Formula, Symmetry, Theory, Result
Cs3Dy2LaSe6, C2/m, r²SCAN+rVV10, "electrons per atom (filled shells, Cs 5p) 6.0; band centre from the valence band top (filled shells, Cs 5p) -8.15 eV; electrons per atom (filled shells, La 5d) 1.7; electrons per atom (filled shells, La 4f) 0.2; band centre from the valence band top (filled shells, La 4f) -0.77 eV; electrons per atom (filled shells, Dy 5d) 1.8"
LaPt2Sc2, I4/mmm, r2SCAN, "electrons per atom (filled shells, La 5d) 2.1; band centre from the Fermi level (filled shells, La 5d) -2.12 eV; electrons per atom (filled shells, La 4f) 0.1; band centre from the Fermi level (filled shells, La 4f) -2.02 eV; electrons per atom (filled shells, Sc 3d) 1.8; band centre from the Fermi level (filled shells, Sc 3d) -2.26 eV"
YbBi2O4I, P4/mmm, r2SCAN, "electrons per atom (filled shells, Bi 6p) 1.5; band centre from the valence band top (filled shells, Bi 6p) -3.80 eV; electrons per atom (filled shells, O 2p) 5.0; band centre from the valence band top (filled shells, O 2p) -2.87 eV; electrons per atom (filled shells, I 5p) 5.4; band centre from the valence band top (filled shells, I 5p) -1.56 eV"
CeOSe, P4/nmm, r2SCAN, "electrons per atom (filled shells, Se 4p) 4.4; band centre from the valence band top (filled shells, Se 4p) -2.11 eV"
AuGe2SiSr2, Fmmm, r2SCAN, "electrons per atom (filled shells, Au 5d) 9.7; band centre from the Fermi level (filled shells, Au 5d) -5.33 eV; electrons per atom (filled shells, Ge 4s) 1.5; band centre from the Fermi level (filled shells, Ge 4s) -9.02 eV; electrons per atom (filled shells, Ge 4p) 3.4; band centre from the Fermi level (filled shells, Ge 4p) -2.97 eV"
B2Ni6P, Immm, r2SCAN, "electrons per atom (filled shells, Ni 3d) 8.8; band centre from the Fermi level (filled shells, Ni 3d) -2.43 eV; electrons per atom (filled shells, B 2p) 2.8; band centre from the Fermi level (filled shells, B 2p) -5.57 eV; electrons per atom (filled shells, P 3p) 3.7; band centre from the Fermi level (filled shells, P 3p) -6.28 eV"
ordered Ba0.5Ca0.5Pd, Amm2, r2SCAN, "electrons per atom (filled shells, Ba 5p) 6.0; band centre from the Fermi level (filled shells, Ba 5p) -13.40 eV; electrons per atom (filled shells, Pd 4d) 9.7; band centre from the Fermi level (filled shells, Pd 4d) -2.46 eV"
Br9Cr2Cs3K, P-3m1, r²SCAN+U+rVV10, "electrons per atom (filled shells, Br 4p) 5.6; band centre from the valence band top (filled shells, Br 4p) -2.73 eV"